Simulation summary

Calculations on platinum substituting for gallium ($\mathrm{Pt_{Ga}}$) in wurtzite GaN (charge +1, spin 1, about Cs symmetry, nucleus: Ga with 4 N at 1.94 to 1.95 Å, 3.28 Å from the atom with the most spin, mean of 2 alike) with r²SCAN on HSE06 geometries (remark: the ground state is unsure) yield a nuclear quadrupole coupling constant (NQCC) of gallium-69 of 5.64 MHz and a Voronoi atomic spin population ρ of 0.006 electrons.